DFT results

## ordered Zn0.25Cd0.75Se in #121
HSE06 results
remark: doubtful: it includes the strain energy of another functional's geometry
E_mix (ref. ZnSe and CdSe, both P4/nmm): 19.74 meV/atom